Simulation summary

RPBE//rev-vdW-DF2 run on adlayer of Me-amd on Si-terminated IrSi(011) (axes b < a < c), 1.57 nm² cell, Me-amd: N,N'-dimethylacetamidinate (remark: not checked against measurements) finished: adlayer formation energy per adsorbate at 0.6 nm⁻², from CH4(g), NH3(g) and H2(g) = 4.25 eV, adlayer formation energy per adsorbate at 1.3 nm⁻², from CH4(g), NH3(g) and H2(g) = 4.33 eV, adlayer formation energy per adsorbate at 1.9 nm⁻², from CH4(g), NH3(g) and H2(g) = 4.49 eV, adlayer formation energy per adsorbate at 2.5 nm⁻², from CH4(g), NH3(g) and H2(g) = 4.59 eV, adlayer formation energy per adsorbate at 3.2 nm⁻², from CH4(g), NH3(g) and H2(g) = 5.13 eV, adlayer formation energy per adsorbate at 3.8 nm⁻², from CH4(g), NH3(g) and H2(g) = 5.63 eV
rev-vdW-DF2 run on reaction Ru(dmpd)2* → Ru(dmpd)* + dmpd* on Ru(0001), dmpd: 2,4-dimethylpentadienyl (remark: this method puts whole depositions too far uphill) finished: ΔEr (each adsorbed species calculated separately) = -3.36 eV